Simulation summary

LDA predicts that a 2D slab of O2 V1 has a work function of 8.06 eV.

PW91 predicts that AlB2-type TiB2 has a density of states within about 0.2 eV of the Fermi level of 0.132 states/eV per atom.

revPBE+D3(BJ) gives ordered InGa0.5Al0.5S3 (P-6m2) an electron effective mass of 0.09 m_e.

MACE-MPA-0 (machine-learned potential) gives As3 Ga2 In1 (Imm2) a lowest optical phonon at the zone centre (negative if imaginary) of 59.77 cm⁻¹.

LDA predicts that ordered AlP0.5As0.5 (P-4m2) (P-4m2 configuration, 67% heteroatomic pairs) (remark: doubtful: it includes the strain energy of another functional's geometry) has an energy relative to the P-4m2 order with 22% unlike pairs of 0.595 meV/atom.

PBE predicts that Ag1 Al10 Cu1 Nb2 Ta2 (I4/mmm) (remark: doubtful: the average over energy may be far from the value at the Fermi level itself, and can even change the other way) has a density of states within about 0.4 eV of the Fermi level of 0.553 states/eV per atom.

LDA predicts that Ag1 Ca1 Ga1 Sb2 (P3m1) (under biaxial strain of -2% in the (0001) plane) has a density of states within about 0.2 eV of the Fermi level of 0.293 states/eV per atom.

AM05 predicts that Hf2ZrGeO8 (P-42m) (remark: doubtful: it includes the strain energy of another functional's geometry) has a formation energy of -3.10 eV/atom.